First-principles data

| crystal | symmetry | system | method | remark | result |
|---|---|---|---|---|---|
| W4STe7 | P1 | Mo substituting for W (site 1 of 4), 1 in 8 | r2SCAN+rVV10 | - | substitutional energy -0.61 eV |
| (001)-oriented Y2HfO5 surface | Cmcm, #63 | 5.4 Å film | HSE06@PBE | - | CBM depth below vacuum 1.26 eV |
| CuCdGaS3 | Cm, #8 | - | PET-OMat-S (machine-learned potential) | - | lowest zone-centre optic mode frequency (negative when imaginary) 56.23 cm⁻¹ |
| Hf2ZrSnSe8 | P3m1, #156 | Al_{Sn} center, 1 in 4 | r2SCAN+D3(BJ) | - | cell length a 3.763 Å; lattice constant c 24.68 Å; doped-site bond distance d_avg, averaged over the 6 nearest neighbours 2.591 Å; lattice volume change on a per-atom basis -1.576 % |
| ordered Sr0.5Ca0.5Pt4B | P-31m, #162 | neutral Va_{Pt} center (13-fold site), 36-atom cell | r2SCAN+D3(BJ) | - | electronic DOS in a window of about ±0.4 eV centered on the Fermi energy 0.434 states/eV per atom |
| Ba2ZrPdO6 | Fm-3m, #225 | neutral Va_{Zr} center, 40-atom cell, from the pure elements | vdW-DF2 | doubtful: it includes the strain energy of another functional's geometry | energy of formation 13.48 eV |
| ordered ZrSnS3.5Se0.5 | Pm, #6 | free-standing 2D crystal, 1 layer | HSE06+D3 | - | conduction-band effective mass 0.33 mₑ |
| ordered NbAs0.25P0.75 | Pmm2, #25 | neutral Va_{As} center (site 1 of 2), 32-atom cell | HSE06 | - | theoretical occupied-unoccupied gap 0.000 eV |
| Ta5WPt2 | P-4m2, #115 | - | BEEF-vdW | - | electronic DOS in a window of about ±0.4 eV centered on the Fermi energy 1.008 states/eV per atom; mixing energy relative to W3Pt and Ta3Pt in the Pm-3n structure -1.523 meV/atom |
| (100)-oriented SrMoNiP2 surface | I-4m2, #119 | 7.8 Å film | PBEsol | - | workfunction 3.97 eV |
| Ti2Si3C5 | Cm, #8 | - | r2SCAN | - | cell volume per atom 11.4 A^3/atom |
| YRh4Si2 | P42/mnm | Sb substituting for Si, 1 in 8 | r2SCAN | - | substitutional energy 1.29 eV |
| (110)-oriented CaMg2Ir surface | Cmcm, #63 | 11.7 Å film | rev-vdW-DF2 | - | workfunction 3.71 eV |
| Heusler ScCu2Ga | - | - | r2SCAN+D3(BJ) | - | electronic DOS in a window of about ±0.4 eV centered on the Fermi energy 0.322 states/eV per atom |
| CaLaPdAu | - | (110) film, about 10 Å thick | SOGGA | - | electronic DOS in a window of about ±0.2 eV centered on the Fermi energy 0.802 states/eV per atom |
| W4Rh5Zn | P4/mmm, #123 | - | LDA | - | electronic DOS in a window of about ±0.2 eV centered on the Fermi energy 0.483 states/eV per atom |